Simulation summary

HSE06 run on LaF3 (space group P6_3/mmc, No. 194) finished: calculated energy gap = 9.46 eV; vs lab value: LaF3 (P-3c1): band gap = 9.7 eV
r²SCAN run on YPd3H (space group P6_3/mmc, No. 194) finished: lowest principal value of ρe-ph at room temperature from the r2SCAN functional = 4.36 μΩ·cm, ratio of the largest to the smallest principal resistivity calculated with r2SCAN = 4.71, ρph(77 K) from Ziman's formula with r2SCAN = 1.58 μΩ·cm, phonon-limited temperature coefficient of resistivity α (r2SCAN, 300 K) = 0.372 % per K, τ_Drude (300 K, r2SCAN) = 36.5 fs, Drude plasma frequency calculated with r2SCAN = 3.82 eV
HSE06 run on RbAsF6 (space group R-3, No. 148) finished: calculated energy gap = 8.25 eV
r²SCAN run on CaWO4 (space group I4_1/a, No. 88) finished: maximum phonon frequency ω_max at the Gamma point (no NAC) = 925 1/cm, Raman shift of the strongest line from 700 to 1400 cm⁻¹ = 920 1/cm, differential Raman cross-section per unit volume of the most intense peak between 700 and 1400 cm⁻¹ = 341.8 10⁻⁹ per cm and steradian, total Raman scattering efficiency in the 700–1400 cm⁻¹ range (excluding LO modes) = 396.0 10⁻⁹ per cm and steradian, fraction of the full spectrum's integrated Raman intensity due to the strongest line from 700 to 1400 cm⁻¹ = 38 %; vs lab value: highest zone-centre phonon = 912 cm⁻¹ (scheelite, single crystal, Raman, Ag mode)
LDA run on TcRuSi2 (space group Fm-3m) finished: TDDFT reflectance at 58.4 nm = 35.0 %, TDDFT reflectance at 30.4 nm = 0.47 %, inverse absorption coefficient α⁻¹ at 58.4 nm from time-dependent density functional theory = 7.8 nm, inverse absorption coefficient α⁻¹ at 30.4 nm from time-dependent density functional theory = 24.5 nm
r2SCAN, from the Fermi surface run on Rh7Bi4S4 (space group C2/m) finished: mean plasma energy ħω_p = 2.17 eV
PBEsol run on CaCu2Al2 (space group I4/mmm, No. 139) finished: volume = 17.4 Å^3/atom
r²SCAN run on K3Ag3P2 (space group R-3m, No. 166) finished: volume = 26.4 Å^3/atom
PBEsol run on Hg6(B3O6)(AsO4) (space group R3) finished: volume = 17.1 Å^3/atom
HSE06 run on Ba2B3S6I (space group R32, No. 155) (remark: without LO-TO splitting) finished: highest optical phonon frequency at Γ = 956 1/cm
r²SCAN run on ordered Cs0.2Li0.8Cl (space group Amm2, No. 38) finished: hydrostatic piezoelectric coefficient dh = 6.1 pC/N, minimum principal piezoelectric strain coefficient for a field along the polar axis = -14.2 pC/N, maximum shear-mode piezoelectric charge coefficient = 39.0 pC/N, largest squared coupling factor of the thickness-shear mode = 18.2 %
r²SCAN run on ordered K0.75Na0.25F (space group Pm-3m, No. 221) finished: formation enthalpy = -2.88 eV per atom
PET-MAD, harmonic (on a structure that the potential relaxed and DFT didn't) run on CaAu2Hg3 (space group P6/mmm), element: Ca finished: minimum optical mode frequency at Γ from a machine-learning force field (MLFF, imaginary modes negative) = -50 1/cm, highest Γ-point phonon frequency without LO-TO splitting (machine-learning potential) = 161 1/cm, MLIP-predicted frequency of the softest cell-doubling mode (negative for an unstable mode) = -50 1/cm, frequency of the most unstable phonon mode with a machine-learned interatomic potential (negative, or 0 if all modes are stable) = -50 1/cm, upper limit of the phonon spectrum predicted by an ML potential = 172 1/cm
PBEsol+DMFT at 600 K run on TaNb2O3 (space group P4/mmm, No. 123), double counting: following, kelvin: 600 finished: magnetic-ion share of the DMFT DOS at the gap edge where that share is smaller (0 if gapless or if a wide band sets the gap) = 0.0 %
PBEsol run on LuRh2Sn (space group I4/mmm, No. 139) finished: electrical resistivity at 300 K = 12.7 μΩ·cm
r²SCAN run on BaAu3Ga (space group P4/nmm) finished: theoretical density = 11.18 g/cm³, decomposition energy (negative if stable) = -9 meV per atom, cohesive energy of the solid = 3.67 eV per atom, total DOS at the Fermi energy = 0.23 per eV per atom